Simulation summary

Crystal  Symmetry  Case  expt.  Functional  Remark  Result
KLa2TaO6  R3, No. 146  Ti at the Ta position (TiTa), 1 of 4 replaced  -  TASK  -  net spin magnetic moment per cell 1 Bohr magnetons; largest local magnetic moment (spin contribution) 0.282 Bohr magnetons
K5AuCl4  C2/m  -  -  HSE  -  separation of the closest pair of atoms 3.142 Å
15R-ZnS  -  (11-20) facet, d_slab = 3.8 Å  ZnS (zincblende, F-43m): electron affinity = 3.9 eV  GGA-PBEsol  -  conduction band minimum below the vacuum level 3.2 eV
CdZnSeTe  Pm, No. 6  Bi at the Te position (BiTe) (next to 1 Cd and 3 Zn), 1 of 8 replaced  -  HSE  -  calculated largest energy gap near the Fermi level 1.047 eV; calculated HOMO-LUMO energy gap ΔE_HL 0.000 eV
RbTlS  P3m1, No. 156  -  -  r²SCAN+D3(BJ)-ATM  -  calculated minimum direct band gap 1.927 eV
wurtzite-derived Zn3MoN4  -  As at the N position (AsN) (site 2 of 3), 1 of 16 replaced  -  HSE  -  lattice parameter along the a axis 6.604 Å; unit-cell parameter b 5.680 Å; c 5.406 Å; mean distance between the dopant and its 4 nearest neighbours 2.351 Å; change in average atomic volume 3.966 %
Pu  Fddd, No. 70  (010) facet, d_slab = 9.7 Å  -  GGA-PBEsol  -  WF 3.3 eV
Sr6Ga9Al14Zn  C222, No. 21  -  -  r²SCAN+D3(BJ)-ATM  -  near-Fermi-level density of states (DOS, window half-width ≈ 0.4 eV) 0.224 states/eV per atom
MnCo2Ni  P4/mmm, No. 123  -  -  GGA-PBEsol  -  magnetization M 0.9 Bohr magnetons per atom
PtPdV6SiGe3  Pm, No. 6  -  -  HISS  doubtful: it includes the strain energy of another functional's geometry  mixing energy relative to PtPdV6Si4 and PtPdV6Ge4 in the Pm structure 1.869 meV atom⁻¹
SnAl2O4  Ama2  neutral Al vacancy, 42-atom cell  -  r²SCAN+rVV10  -  calculated largest energy gap near the Fermi level 2.182 eV; calculated HOMO-LUMO energy gap ΔE_HL 0.829 eV
Zn3Al  I4/mmm, No. 139  Ge at the Al position (GeAl), 1 of 8 replaced  -  SevenNet-l3i5 (machine-learned potential)  -  substitution energy E_sub 0.4 eV
thortveitite-type Sc2Ge2O7  -  Ni at the Ge position (NiGe), 1 of 8 replaced  -  GGA-PBEsol  -  substitution energy E_sub 5.2 eV
BaZnP  C2/m, No. 12  -  -  PET-MAD-S 1.6 (machine-learned potential)  -  arithmetic mean of the Voigt and Reuss shear moduli 22.36 GPa; Hill-averaged Young's modulus 57.22 GPa; ν_VRH 0.280; aggregate compressional wave velocity V_P 3.953 km s⁻¹; S-wave velocity of the polycrystalline material 2.187 km s⁻¹; Debye temperature Θ_D from the average sound velocity 239.8 K
SrPt3P  C2/m, No. 12  Pd at the Pt position (PdPt) (12-fold site), 1 of 18 replaced  -  r²SCAN  -  near-Fermi-level density of states (DOS, window half-width ≈ 0.4 eV) 0.363 states/eV per atom
LaCuO3  P2_1/c, No. 14  neutral Cu vacancy (VCu), periodic cell with 40 atoms  -  r²SCAN+D4  -  calculated largest energy gap near the Fermi level 0.391 eV; calculated HOMO-LUMO energy gap ΔE_HL 0.391 eV
GaVO4  Cmcm, No. 63  (110) facet, d_slab = 4.6 Å  -  HSE03  -  E_vac − E_VBM 9.3 eV
CoVS3  P2_1/m, No. 11  -  -  SevenNet-0 (machine-learned potential)  -  frequency of the lowest Γ-point optical mode (negative values denote imaginary frequencies) 90.17 cm^-1
Zr2AgAl  I4/mmm, No. 139  (100) facet, d_slab = 6.4 Å  -  GGA-PBEsol  -  WF 3.8 eV
MgCd4S2Te3  R3m, No. 160  (11-20) facet, d_slab = 6.6 Å  -  BEEF-vdW  -  E_vac − E_VBM 5.8 eV
Pd3S2  R32, No. 155  -  -  optB88-vdW  -  calculated bandgap 0.0 eV
Au3Ge2  P-1, No. 2  (010) facet, d_slab = 5.3 Å  -  HSE  -  WF 4.5 eV
HfSSe  -  nanosheet  -  GGA-PBEsol  -  E_vac − E_VBM 5.8 eV
Cd7ZnS2Se6  Pm  -  -  HSEsol  -  calculated largest energy gap near the Fermi level 1.495 eV; calculated HOMO-LUMO energy gap ΔE_HL 1.495 eV
RhNi3  -  (100)-oriented film, ~8 Å slab cut parallel to the {0001} planes of the hexagonal parent structure  -  GGA-PBEsol  -  WF 5.2 eV
Ta6OsRu  P4/mmm  -  -  r²SCAN  -  near-Fermi-level density of states (DOS, window half-width ≈ 0.4 eV) 0.479 states/eV per atom; mixing energy relative to Ta3Ru and Ta3Os in the P4/mmm structure -2.439 meV atom⁻¹
HfNbCN  P3m1  -  -  PET-MAD-S 1.6 (machine-learned potential)  -  stiffness matrix element C44 144.4 GPa; ν_VRH 0.227; aggregate compressional wave velocity V_P 6.603 km s⁻¹; S-wave velocity of the polycrystalline material 3.922 km s⁻¹; Debye temperature Θ_D from the average sound velocity 573.1 K
Ta5WMo4  P4/mmm, No. 123  -  -  GGA-PBEsol  -  K_0 250 GPa
Sc2ZnVO6  P1, No. 1  neutral Sc vacancy (Vac_{Sc}) (site 1 of 2), periodic cell with 30 atoms  -  r²SCAN+D3(BJ)  -  net spin magnetic moment per cell 0.000 Bohr magnetons; largest local magnetic moment (spin contribution) 0.000 Bohr magnetons
Rb2LiAlF6  P-3m1  (11-20) surface, 5.9 Å film  -  sX-LDA  -  calculated bandgap 8.0 eV
In2AlNAs2  I-4m2, No. 119  (100) facet, d_slab = 5.9 Å  -  r²SCAN  -  avg. NN distance r_NN 2.315 Å; vertical distance between the film's topmost and bottommost nuclei 4.793 Å; separation of the closest pair of atoms 2.165 Å
WAl4  Cm  -  -  HSE  -  near-Fermi-level density of states (DOS, window half-width ≈ 0.4 eV) 0.252 states/eV per atom